Computed values

Calculations on Ca6 F1 N1 Sn2 in Fm-3m with PBEsol yield a lowest photon energy hν with α ≥ 10 μm⁻¹ of 0.936 eV, a R at 589 nm of 40.80 %, a refractive index at 589 nm of 3.515, an extinction coefficient κ (λ = 589 nm) of 1.834, a refractive index at 193 nm of 0.713 and an extinction coefficient κ (λ = 193 nm) of 1.417.
Calculations on iron trialuminide (FeAl3) in P4_2/mnm with HSE06 yield a lowest photon energy hν with α ≥ 10 μm⁻¹ of 1.548 eV, a R at 589 nm of 44.32 %, a refractive index at 589 nm of 4.561, an extinction coefficient κ (λ = 589 nm) of 1.357, a refractive index at 193 nm of 1.437 and an extinction coefficient κ (λ = 193 nm) of 2.808.
Calculations on Nb1 O5 Ta1 in P4/nmm with HSE06 yield a lowest photon energy hν with α ≥ 10 μm⁻¹ of 5.344 eV, a R at 589 nm of 11.86 %, a refractive index at 589 nm of 2.051, an extinction coefficient κ (λ = 589 nm) of 0.000, a refractive index at 193 nm of 2.294 and an extinction coefficient κ (λ = 193 nm) of 1.043.
Calculations on CsKRb2Ca4As4 in I4mm with HSE06 yield a lowest photon energy hν with α ≥ 10 μm⁻¹ of 2.860 eV, a R at 589 nm of 20.67 %, a refractive index at 589 nm of 2.667, an extinction coefficient κ (λ = 589 nm) of 0.001, a refractive index at 193 nm of 1.029 and an extinction coefficient κ (λ = 193 nm) of 1.317.
With GW (G₀W₀@r2SCAN), we obtain for Bi3SbO2S4 in Cm a lowest photon energy hν with α ≥ 10 μm⁻¹ of 2.584 eV, a R at 589 nm of 32.50 %, a refractive index at 589 nm of 3.652, an extinction coefficient κ (λ = 589 nm) of 0.003, a refractive index at 193 nm of 1.335 and an extinction coefficient κ (λ = 193 nm) of 2.064.
Calculations on ordered Cs1.5K0.5TeCl4I2 in P-4m2 with r2SCAN yield a lowest photon energy hν with α ≥ 10 μm⁻¹ of 2.310 eV, a R at 589 nm of 21.84 %, a refractive index at 589 nm of 2.755, an extinction coefficient κ (λ = 589 nm) of 0.010, a refractive index at 193 nm of 1.438 and an extinction coefficient κ (λ = 193 nm) of 0.185.
Calculations on O1-NiO2 in P-3m1 with rev-vdW-DF2 yield a lowest photon energy hν with α ≥ 10 μm⁻¹ of 1.285 eV, a R at 589 nm of 54.41 %, a refractive index at 589 nm of 4.383, an extinction coefficient κ (λ = 589 nm) of 3.078, a refractive index at 193 nm of 0.921 and an extinction coefficient κ (λ = 193 nm) of 1.278.
Calculations on Pd1 Se3 Si1 in C2/m with r2SCAN+rVV10 yield a lowest photon energy hν with α ≥ 10 μm⁻¹ of 1.796 eV, a R at 589 nm of 33.50 %, a refractive index at 589 nm of 3.586, an extinction coefficient κ (λ = 589 nm) of 0.734, a refractive index at 193 nm of 1.977 and an extinction coefficient κ (λ = 193 nm) of 1.658.
Calculations on N2 S1 Te2 Y4 in C2/m with DD-r2SCANH yield a lowest photon energy hν with α ≥ 10 μm⁻¹ of 3.357 eV, a R at 589 nm of 23.06 %, a refractive index at 589 nm of 2.847, an extinction coefficient κ (λ = 589 nm) of 0.037, a refractive index at 193 nm of 2.301 and an extinction coefficient κ (λ = 193 nm) of 1.850.
With HSE06+D3(BJ), we obtain for VSeSH in Pm a lowest photon energy hν with α ≥ 10 μm⁻¹ of 2.553 eV, a R at 589 nm of 38.24 %, a refractive index at 589 nm of 4.241, an extinction coefficient κ (λ = 589 nm) of 0.007, a refractive index at 193 nm of 1.340 and an extinction coefficient κ (λ = 193 nm) of 2.574.
Calculations on Li4CdN2 in C2/m with DD-r2SCANH yield a lowest photon energy hν with α ≥ 10 μm⁻¹ of 3.023 eV, a R at 589 nm of 21.59 %, a refractive index at 589 nm of 2.736, an extinction coefficient κ (λ = 589 nm) of 0.000, a refractive index at 193 nm of 1.763 and an extinction coefficient κ (λ = 193 nm) of 1.731.
Calculations on ordered PbSnSe0.5Te1.5 in Cm with sX-LDA yield a lowest photon energy hν with α ≥ 10 μm⁻¹ of 0.969 eV, a R at 589 nm of 71.22 %, a refractive index at 589 nm of 5.511, an extinction coefficient κ (λ = 589 nm) of 5.849, a refractive index at 193 nm of 1.305 and an extinction coefficient κ (λ = 193 nm) of 1.828.